Within r2SCAN-D4//ωB97X-D3(BJ), gaseous pyridine (remark: this method's mean absolute error is over its lab check's limit) is found to have a vertical IE of 9.34 eV.
gaseous RuH(CO)3 (name: tricarbonylhydridoruthenium) was studied in B2GP-PLYP-D3(BJ)//ωB97X-D3(BJ) (remark: not checked against measurements), where its vertical IE equals 9.12 eV, its AIE equals 7.29 eV, its EA_v equals 2.26 eV, its adiabatic electron affinity EA_ad equals 2.67 eV and its anion VDE equals 3.47 eV.
gaseous InMe3(NHMe2) (name: (dimethylamine)trimethylindium) was studied in r2SCAN-D4//ωB97X-D3(BJ) (remark: not checked against measurements), where its vertical IE equals 7.98 eV and its AIE equals 7.12 eV.
gaseous ZrCl3(OSiMe3) (name: trichloro(trimethylsiloxo)zirconium) was studied in PBE0-D3(BJ)//ωB97X-D3(BJ) (remark: not checked against measurements), where its vertical IE equals 10.27 eV, its AIE equals 9.45 eV, its EA_v equals 0.31 eV, its adiabatic electron affinity EA_ad equals 1.04 eV and its anion VDE equals 1.99 eV.
Within r2SCAN-D4//ωB97X-D3(BJ), gaseous Hf(NMe2)3(OEt) (name: tris(dimethylamido)(ethoxo)hafnium) (remark: not checked against measurements) is found to have a vertical IE of 6.98 eV and an AIE of 6.62 eV.
Within ωB97M-V//ωB97X-D3(BJ), gaseous NbI (name: niobium monoiodide) (remark: not checked against measurements) is found to have a vertical IE of 7.11 eV and an AIE of 7.07 eV.
Within ωB97M-V//ωB97X-D3(BJ), gaseous CrF3 (name: chromium trifluoride) (remark: not checked against measurements) is found to have a vertical IE of 11.71 eV, an AIE of 11.44 eV, an EA_v of 1.30 eV, an adiabatic electron affinity EA_ad of 2.44 eV and an anion VDE of 3.55 eV.
gaseous SbO2Br (name: bromodioxoantimony) was studied in CCSD(T)//ωB97X-D3(BJ) (remark: not checked against measurements), where its vertical IE equals 11.27 eV, its AIE equals 10.77 eV, its EA_v equals 1.91 eV, its adiabatic electron affinity EA_ad equals 3.29 eV and its anion VDE equals 4.24 eV.
Within B2GP-PLYP-D3(BJ)//ωB97X-D3(BJ), gaseous ZrPhCl3 (name: trichloro(phenyl)zirconium) (remark: not checked against measurements) is found to have a vertical IE of 9.51 eV, an AIE of 8.86 eV, an EA_v of 0.92 eV, an adiabatic electron affinity EA_ad of 1.30 eV and an anion VDE of 1.71 eV.
Within PBE0-D3(BJ)//ωB97X-D3(BJ), gaseous Si(CF3)F (name: fluoro(trifluoromethyl)silicon) (remark: not checked against measurements) is found to have a vertical IE of 10.11 eV, an AIE of 9.52 eV, an EA_v of 1.33 eV and an anion VDE of 1.69 eV.
Within PBE0-D3(BJ)//ωB97X-D3(BJ), gaseous GaHF (name: fluorohydridogallium) (remark: not checked against measurements) is found to have a vertical IE of 9.09 eV, an AIE of 7.98 eV, an EA_v of 1.26 eV, an adiabatic electron affinity EA_ad of 1.64 eV and an anion VDE of 1.89 eV.
Within r2SCAN-D4//ωB97X-D3(BJ), gaseous VEtCl3 (name: trichloro(ethyl)vanadium) (remark: not checked against measurements) is found to have a vertical IE of 8.27 eV, an AIE of 8.13 eV, an EA_v of 2.42 eV, an adiabatic electron affinity EA_ad of 2.89 eV and an anion VDE of 3.25 eV.
Within r2SCAN-D4//ωB97X-D3(BJ), gaseous SnF(NH2)3 (name: triamidofluorotin) (remark: not checked against measurements) is found to have a vertical IE of 9.32 eV, an AIE of 8.76 eV, an adiabatic electron affinity EA_ad of 0.70 eV and an anion VDE of 1.96 eV.
gaseous CHCl2Br (name: bromodichloromethane) was studied in B2GP-PLYP-D3(BJ)//ωB97X-D3(BJ), where its vertical IE equals 10.84 eV and its AIE equals 10.51 eV.
Within r2SCAN-D4//ωB97X-D3(BJ), gaseous ZnI (name: zinc monoiodide) (remark: not checked against measurements) is found to have a vertical IE of 8.55 eV, an AIE of 8.50 eV and an adiabatic electron affinity EA_ad of 2.21 eV.
Within PBE0-D3(BJ)//ωB97X-D3(BJ), gaseous BF(OH2) (name: aquafluoroboron) (remark: not checked against measurements; the neutral has a lower form) is found to have a vertical IE of 10.21 eV, an AIE of 7.70 eV and an adiabatic electron affinity (AEA) with the anion as a loose complex of fragments of 2.51 eV.
Within CCSD(T)//ωB97X-D3(BJ), gaseous W(O)Me2 (name: dimethyloxotungsten) (remark: not checked against measurements; a ground state's spin is unsure) is found to have a vertical IE of 8.36 eV, an AIE of 7.35 eV, an EA_v of 1.15 eV and an adiabatic electron affinity EA_ad of 1.24 eV.
gaseous LuBr2 (name: lutetium dibromide) was studied in CCSD(T)//ωB97X-D3(BJ) (remark: not checked against measurements), where its vertical IE equals 6.96 eV, its AIE equals 6.91 eV, its EA_v equals 1.74 eV, its adiabatic electron affinity EA_ad equals 1.92 eV and its anion VDE equals 1.94 eV.
gaseous Zr(NEtMe)3 (name: tris(ethylmethylamido)zirconium) was studied in B2GP-PLYP-D3(BJ)//ωB97X-D3(BJ) (remark: not checked against measurements), where its vertical IE equals 5.04 eV and its adiabatic ionisation potential (AIP) for forming the rearranged cation equals 4.62 eV.
gaseous InMe2(NiPr2) (name: (diisopropylamido)dimethylindium) was studied in r2SCAN-D4//ωB97X-D3(BJ) (remark: not checked against measurements), where its vertical IE equals 7.01 eV, its AIE equals 6.37 eV, its adiabatic electron affinity EA_ad equals 0.44 eV and its anion VDE equals 1.05 eV.
gaseous FeH(CO)4 (name: tetracarbonylhydridoiron) was studied in r2SCAN-D4//ωB97X-D3(BJ) (remark: not checked against measurements), where its vertical IE equals 8.61 eV and its AIE equals 8.42 eV.
gaseous GeEt2Cl2 (name: dichlorodiethylgermane) was studied in PBE0-D3(BJ)//ωB97X-D3(BJ) (remark: not checked against measurements), where its vertical IE equals 9.80 eV, its AIE equals 9.23 eV, its adiabatic electron affinity EA_ad equals 0.67 eV and its anion VDE equals 2.60 eV.
Within r2SCAN-D4//ωB97X-D3(BJ), gaseous Si(NH2)(NMe2)2 (name: amidobis(dimethylamido)silicon) (remark: not checked against measurements) is found to have a vertical IE of 6.12 eV, an AIE of 5.13 eV, an EA_v of -0.03 eV, an adiabatic electron affinity EA_ad of 0.80 eV and an anion VDE of 1.48 eV.
gaseous SbO2Cl (name: chlorodioxoantimony) was studied in B2GP-PLYP-D3(BJ)//ωB97X-D3(BJ) (remark: not checked against measurements), where its vertical IE equals 11.56 eV, its AIE equals 11.03 eV, its EA_v equals 1.95 eV, its adiabatic electron affinity EA_ad equals 3.32 eV and its anion VDE equals 4.71 eV.